PBEsol run on monoclinic Ni₂CoMgN (P2/m, No. 10), C-on-N substitution, 1 in 6 finished: N(E) within ~0.4 eV of EF = 0.687 states/eV per atom, DOS spin polarization near EF = -10.55 %, total magnetic moment per cell = 7.286 μB, highest spin magnetic moment among all atomic sites = 0.985 μB
r2SCAN run on monoclinic Ga₂LaSr (P2₁/m, No. 11), (010)-oriented surface, 8.7 Å film finished: surface energy σ = 0.9 J/m2
SOGGA11 run on hexagonal Ga₃FeMg₂ (P6₃/mmc, No. 194) finished: N(E) within ~0.4 eV of EF = 0.642 states/eV per atom, DOS spin polarization near EF = -19.34 %, highest spin magnetic moment among all atomic sites = 0.936 μB
HSE06 run on trigonal Pb₃SSeTe (P3m1, No. 156), Br-on-Se substitution (site 2 of 2), 1 in 6 (remark: doubtful: it includes the strain energy of another functional's geometry) finished: substitutional energy = 0.3 eV